DFT results

Task: estimate the rev-vdW-DF2 result for Mo3S2Se4Te2W (Pm, No. 6) (superlattice with 2/2 periodicity).
Answer: CBM effective mass 0.67 m_e

Task: estimate the r2SCAN result for Fe2Li2NbSn2Ta (P-4m2, No. 115) (superlattice with 1/1 periodicity).
Answer: CBM effective mass 0.44 m_e

Q: What does TASK give for Sc2AlGaN4 (Pm) (1 + 1 superlattice)?
A: The CBM effective mass is 0.39 m_e.

Task: estimate the rev-vdW-DF2 result for O2PbSn (Pm, No. 6) (superlattice with 3/3 periodicity) (remark: doubtful).
Answer: CBM effective mass 0.33 m_e

Q: What does rev-vdW-DF2 give for 4H-stannic sulfide (P63mc, No. 186)?
A: The CBM effective mass is 0.36 m_e.

Q: What does TASK give for cubic perovskite yttrium monoaluminate?
A: The CBM effective mass is 0.50 m_e.

Task: estimate the PBEsol result for Cd3Zn3Se2Te4 (Pm).
Answer: CBM effective mass 0.06 m_e

Q: What does PBEsol give for MgAlGaSe4 (P222) (3 + 3 superlattice)?
A: The CBM effective mass is 0.19 m_e.